Calculated properties

Task: estimate the r2SCAN meta-GGA result for an Al-for-Si substitution (Al(Si)) (site 2 of 2) in Pd2Si [P31m] (site fraction 1/9) (remark: doubtful).
Answer: ΔE_sub -0.09 eV

Task: estimate the r2SCAN meta-GGA result for Ba substituting for Sr in SrPt2 [Fd-3m] (1 in 8).
Answer: ΔE_sub 0.29 eV

Task: estimate the r2SCAN meta-GGA result for a Bi-for-Sn substitution (Bi(Sn)) in PbSeSnTe [R3m] (site fraction 1/7) (remark: doubtful: it includes the strain energy of another functional's geometry).
Answer: ΔE_sub 0.57 eV

Q: What does rev-vdW-DF2 give for a Bi-for-Te substitution (Bi(Te)) (site 1 of 3) in MoSTe3W [P-3m1] (site fraction 1/18)?
A: The ΔE_sub is 1.36 eV.